{"formula": "WMoAgAl9", "sg": "P312", "xc": "HSE06", "electronic DOS in a window of about ±0.4 eV centered on the Fermi energy [states/eV per atom]": 0.364}